Task: estimate the HSE03 result for Nb2CuSi2 in Immm.
Answer: density of states within about 0.2 eV of the Fermi energy 0.382 states/eV per atom

Q: What does r2SCAN+SOC give for the (110) CaMgY2 surface in P4/mmm (10.6 Å slab)?
A: The density of states within about 0.2 eV of the Fermi energy is 1.229 states/eV per atom.

Task: estimate the rMGGAC result for the (100) Nb2IrSi2 surface in P4/mbm (6.1 Å slab).
Answer: density of states within about 0.2 eV of the Fermi energy 0.573 states/eV per atom

Task: estimate the DFT-PBEsol result for a film with its surfaces parallel to the (0001) planes of Ru2IrO6 (thickness ≈ 8 Å, indexed as {111} in the underlying cubic cell, S substituted for the outermost O).
Answer: density of states within about 0.2 eV of the Fermi energy 0.570 states/eV per atom

Q: What does DFT-PBEsol give for the (010) CaPd2Sn surface in Pmmn (10.2 Å slab)?
A: The density of states within about 0.2 eV of the Fermi energy is 0.455 states/eV per atom.

Task: estimate the MS-B86bl result for RhNiCu2 in R-3m.
Answer: density of states within about 0.2 eV of the Fermi energy 0.983 states/eV per atom, average Fermi velocity 3.433 10⁵ m/s, degree of spin polarisation around EF -41.48 % and maximum spin magnetic moment on a single atom 0.529 Bohr magnetons

Task: estimate the DFT-HSE06 result for the (100) Hf2Ti4In3 surface in C2/m (6.9 Å slab).
Answer: density of states within about 0.2 eV of the Fermi energy 0.549 states/eV per atom

Task: estimate the TASK result for MnRu3 in Pmmn.
Answer: density of states within about 0.2 eV of the Fermi energy 0.864 states/eV per atom

Task: estimate the DFT-r2SCAN result for the (110) Nb3Ru4Al surface in P4/mmm (10.8 Å slab).
Answer: density of states within about 0.2 eV of the Fermi energy 0.635 states/eV per atom

Q: What does HISS give for PdNiIn3 in P-3m1?
A: The density of states within about 0.2 eV of the Fermi energy is 0.243 states/eV per atom.

Task: estimate the DFT-PBEsol result for the (110) MnN surface in I4/m (10.5 Å slab).
Answer: density of states within about 0.2 eV of the Fermi energy 0.740 states/eV per atom

Task: estimate the SOGGA result for Ir5Co4 in I4/mmm (remark: not the ground state).
Answer: density of states within about 0.2 eV of the Fermi energy 1.408 states/eV per atom, degree of spin polarisation around EF -3.13 % and maximum spin magnetic moment on a single atom 1.470 Bohr magnetons

Task: estimate the DFT (LDA) result for the (10-10) surface of CaY3 in P63/mmc (12.6 Å film).
Answer: density of states within about 0.2 eV of the Fermi energy 2.046 states/eV per atom

Task: estimate the DFT-HSE06 result for the (11-20) YPt2Ga surface in P63/mmc (10.8 Å slab).
Answer: density of states within about 0.2 eV of the Fermi energy 0.383 states/eV per atom

Q: What does optB86b-vdW give for the (110) AuAgSb surface in F-43m (9.1 Å slab) (remark: doubtful)?
A: The density of states within about 0.2 eV of the Fermi energy is 0.417 states/eV per atom.

Q: What does DFT-PBEsol give for the (110) surface of MgTm in Pm-3m (5.4 Å film)?
A: The density of states within about 0.2 eV of the Fermi energy is 5.027 states/eV per atom, the degree of spin polarisation around EF is -86.63 % and the maximum spin magnetic moment on a single atom is 1.208 Bohr magnetons.

Task: estimate the vdW-DF-cx result for CaNi2Cu4 in I4/mmm.
Answer: density of states within about 0.2 eV of the Fermi energy 0.565 states/eV per atom

Q: What does r2SCAN+rVV10 give for the (110) CoNi2Ga3 surface in P4/mmm (8.0 Å slab)?
A: The density of states within about 0.2 eV of the Fermi energy is 0.548 states/eV per atom.

Q: What does MS0 give for a film with its surfaces parallel to the (010) planes of AlCu (thickness t ≈ 8 Å (ordered-cell indices), In substitution at the outermost Al sites)?
A: The density of states within about 0.2 eV of the Fermi energy is 0.409 states/eV per atom.

Task: estimate the TM result for the (100) ScPtAg surface in P4/nmm (8.7 Å slab) (remark: doubtful).
Answer: density of states within about 0.2 eV of the Fermi energy 0.538 states/eV per atom

Q: What does DFT-PBEsol give for the (11-20) WTiSi2C4 surface in P3m1 (4.7 Å slab)?
A: The density of states within about 0.2 eV of the Fermi energy is 0.203 states/eV per atom.

Task: estimate the DFT-PBEsol result for the (110) MgHfNiCu surface in F-43m (8.8 Å slab).
Answer: density of states within about 0.2 eV of the Fermi energy 0.771 states/eV per atom

Task: estimate the DFT-PBEsol result for the (001) surface of Ca4Mg in P-421c (11.5 Å film).
Answer: density of states within about 0.2 eV of the Fermi energy 1.307 states/eV per atom

Task: estimate the HSEsol result for the (100) Ta3Nb2Fe surface in Cmmm (9.0 Å slab).
Answer: density of states within about 0.2 eV of the Fermi energy 0.758 states/eV per atom, degree of spin polarisation around EF 8.33 % and maximum spin magnetic moment on a single atom 2.987 Bohr magnetons

Task: estimate the rVV10 result for a sheet of V2Sn2S3Se5 in Cm (2 layers).
Answer: density of states within about 0.2 eV of the Fermi energy 0.455 states/eV per atom, degree of spin polarisation around EF -3.27 % and maximum spin magnetic moment on a single atom 0.381 Bohr magnetons

Q: What does DFT-r2SCAN give for the (010) surface of TiW2NbO8 in Imm2 (10.3 Å film)?
A: The density of states within about 0.2 eV of the Fermi energy is 0.404 states/eV per atom.

Task: estimate the TM result for a sheet of Zr3NbSe8 in R-3m (2 layers).
Answer: density of states within about 0.2 eV of the Fermi energy 0.387 states/eV per atom

Task: estimate the DFT-PBEsol result for the (010) Hf4Zr2CN5 surface in C2/m (9.6 Å slab).
Answer: density of states within about 0.2 eV of the Fermi energy 0.373 states/eV per atom

Q: What does DFT-PBEsol give for the (10-10) Ti6CoS2 surface in P-62m (5.8 Å slab)?
A: The density of states within about 0.2 eV of the Fermi energy is 1.284 states/eV per atom.

Task: estimate the DFT-r2SCAN result for a (001) film of Ni3P (about 10 Å thick, with Pt for the outermost Ni).
Answer: density of states within about 0.2 eV of the Fermi energy 0.464 states/eV per atom

Q: What does DFT-PBEsol give for the (10-10) In2AlPAs2 surface in P-3m1 (13.4 Å slab)?
A: The density of states within about 0.2 eV of the Fermi energy is 0.274 states/eV per atom.

Task: estimate the AM05 result for KRuO3 in R-3m.
Answer: density of states within about 0.2 eV of the Fermi energy 0.492 states/eV per atom